Calculated properties

r²SCAN run on amorphous In-Zn-O with In:Zn = 2:1, O atom (bonded to 3 In and 1 Zn at 1.93 to 2.20 Å), defect-free, quenched sample 3 (remark: such values missed their lab check; a learned potential made the glass) finished: ¹⁷O NMR quadrupolar coupling parameter C_Q = -2.85 MHz, electric field gradient asymmetry parameter = 0.61
HSE06 on r²SCAN geometries run on amorphous In2O3, O atom (of a hydroxyl; neighbours In at 2.17 Å (which has 6 O), In at 2.21 Å (5 O), In at 2.38 Å (6 O); H at 0.971 Å; 0.97 Å from the defect) at interstitial H (charge +1; as a hydroxyl; nearest metals In at 2.7 Å, In at 2.7 Å, In at 2.7 Å, In at 3.2 Å and In at 3.8 Å) (remark: such values missed their lab check; a learned potential made the glass; the structure isn't a minimum in HSE06) finished: ¹⁷O NMR quadrupolar coupling parameter C_Q = -6.18 MHz, electric field gradient asymmetry parameter = 0.46
HSE06 on r²SCAN geometries run on amorphous In-Ga-O with In:Ga = 1:5, O atom (of a hydroxyl; neighbours Ga at 1.87 Å (which has 4 O), Ga at 1.99 Å (5 O); H at 0.969 Å; 0.97 Å from the defect) at interstitial H (charge +1; as a hydroxyl; nearest metals Ga at 2.4 Å, Ga at 2.5 Å, Ga at 2.6 Å, Ga at 3.0 Å and Ga at 3.4 Å) (remark: such values missed their lab check; a learned potential made the glass; the sign means little, as η is near 1) finished: ¹⁷O NMR quadrupolar coupling parameter C_Q = 6.93 MHz, electric field gradient asymmetry parameter = 0.94
LAK on r²SCAN geometries run on amorphous InGaZnO4 (a-InGaZnO4), O atom (bonded to 2 Ga and 1 Zn; 3.26 Å from the defect) at an O vacancy holding one H (charge -1; as H on metal; the missing O was bonded to 1 Ga and 3 Zn; nearest metals Zn at 1.6 Å, Zn at 1.8 Å, Ga at 1.9 Å, Zn at 2.0 Å and In at 3.4 Å) (remark: such values missed their lab check; a learned potential made the glass; metals trap two of the electrons, and in HSE06 such forms are almost never as stable as charge +1) finished: ¹⁷O NMR quadrupolar coupling parameter C_Q = 4.08 MHz